First-principles data

Task: estimate the GFN1-xTB (tight binding) result for In3Ga2AlP6 (P-4m2) (remark: without LO-TO splitting).
Answer: maximum zone-center phonon frequency (no LO-TO splitting) 385 cm-1

Task: estimate the MS0 result for Cu2TlBSe4 (I-4) (remark: doubtful: it includes the strain energy of another functional's geometry).
Answer: excess enthalpy over a mechanical mixture of I-42d CuBSe2 and I-42d CuTlSe2 40.71 meV per atom

Q: What does GGA-PBEsol give for NaFeTiS4 (Cm) (at 2.5 GPa)?
A: The volume is 17.4 Å3/atom.

Q: What does optB86b-vdW give for AcF2I (P-3m1) (-2.4% uniaxial strain along [1-100])?
A: The volume is 23.7 Å3/atom.

Q: What does LDA give for TiNi2Si2 (P4/mbm) (remark: doubtful: it includes the strain energy of another functional's geometry)?
A: The formation energy per atom is -0.61 eV atom⁻¹.

Task: estimate the WC result for Ti3AlC (Pm-3m) (+2.4% biaxial strain in the (001) plane).
Answer: lowest ω_opt(Γ) (< 0 if imaginary) 217.9 cm-1

Q: What does HSE06 give for SrBiS2Cl (C2/m)?
A: The theoretical min. direct gap is 2.761 eV, the hole effective mass (harmonic mean over directions) is 2.713 m_e, the modulus of rigidity (Hill average) is 8.65 GPa, the Hill Young's modulus E_H is 23.13 GPa, the Voigt-Reuss-Hill Poisson ratio ν_VRH is 0.338 and the longitudinal sound speed in the polycrystalline material is 2.819 km/s.

Task: estimate the TM result for Hg3TeS2 (C2) (on the lattice of Cd3TeS2).
Answer: theoretical bandgap 0.92 eV

Task: estimate the GGA-PBEsol result for YLuO3 (Pnma) (+1.5% biaxial strain in the (001) plane).
Answer: lowest ω_opt(Γ) (< 0 if imaginary) 25.89 cm-1, one-third of the trace of the high-frequency dielectric tensor 4.519 and directionally averaged long-wavelength refractive index 2.126

Task: estimate the optPBE-vdW result for HfZrS2Te2 (P3m1).
Answer: volume 28.1 Å3/atom

Q: What does rVV10 give for In2SrCl2Br2 (C2/m)?
A: The Debye temperature from elastic wave velocities is 110.9 K.

Q: What does HSE06 give for GaSbO4 (F-43m)?
A: The electron effective mass m* is 0.33 m_e.

Task: estimate the r²SCAN-L result for LuAg2In (Fm-3m).
Answer: formation energy per atom -0.29 eV atom⁻¹

Task: estimate the PET-OMat-S (machine-learned potential) result for La5Ag (P4/mmm).
Answer: K_0 27 GPa

Task: estimate the TASK result for Ca2HfZrSbP3 (Pm) (+1% biaxial strain in the (001) plane, other dimensions held).
Answer: electronic density of states near the Fermi level (within about 0.2 eV) 0.084 states/eV per atom

Q: What does GGA-PBEsol give for Cs3RbPd2TeSe3 (P1) (remark: doubtful)?
A: The one-third of the trace of the high-frequency dielectric tensor is 6.889 and the directionally averaged long-wavelength refractive index is 2.625.